Computed values

| crystal | symmetry | case | functional | remark | electron effective mass m* [m0] |
|---|---|---|---|---|---|
| rhombohedral Sb2SeTe2 | R3m | - | rev-vdW-DF2 | doubtful: the gap is so narrow that the bands may be inverted | 0.19 |
| orthorhombic BaI2OSr | Ima2 | - | DFT (PBE) | - | 0.56 |
| monoclinic MoS2Se2W | Cm | 2D form, 1-layer | PBE+D3(BJ) | doubtful | 0.51 |
| NaLiCl2 | P4/mmm | - | DFT (PBE) | - | 0.43 |
| monoclinic Mo2S2Se4W | Cm | 2D form, 1-layer | PBE+D3(BJ) | doubtful | 0.58 |
| orthorhombic AsIn3P2 | Imm2 | - | DFT (PBEsol) | doubtful: the gap is so narrow that the bands may be inverted | 0.02 |
| monoclinic cesium aluminum sulfide (CsAlS2) | C2/c | - | r2SCAN meta-GGA | - | 0.34 |
| Cd4SSeTe2 | Pmm2 | - | DFT (PBE) | - | 0.05 |
| monoclinic Mo2SSe2Te | P2_1/m | - | PBE+D3(BJ) | - | 0.61 |
| ScBi2SbTe6 | Cm | sheet, 2 layers | PBE+D3(BJ) | doubtful | 0.18 |
| Li6CdBr8 | Fm-3m | - | DFT (PBEsol) | - | 0.35 |
| monoclinic scandium indium aluminum nitride (ScIn2AlN4) | Cm | - | DFT (PBEsol) | - | 0.21 |